Simulation summary

Crystal & Space group & Case & Theory & Result \\
\hline
rhombohedral Sr3Sc4O9 & R3, No. 146 & calcium substituting for scandium (Ca_Sc) (site 2 of 4), 1 in 8 & r²SCAN & net spin moment of the cell 1 μB; largest spin moment on one atom 0.262 μB \\
rock salt SrO & Fm-3m, No. 225 & silicon substituting for oxygen (Si_O), 1 in 16 & PBEsol+SOC & net spin moment of the cell 1.998 μB; largest spin moment on one atom 0.464 μB; largest orbital moment on one atom, in size 0.011 μB \\
triclinic TiN3Cl3 & P-1, No. 2 & neutral titanium vacancy (V_Ti), 28-atom cell & Hartree-Fock & net spin moment of the cell 2 μB; largest spin moment on one atom 0.439 μB \\
M-YTaO4 & C2/c, No. 15 & calcium substituting for tantalum (Ca_Ta), 1 in 4 & MS-B86bl & net spin moment of the cell 3.001 μB; largest spin moment on one atom 0.551 μB \\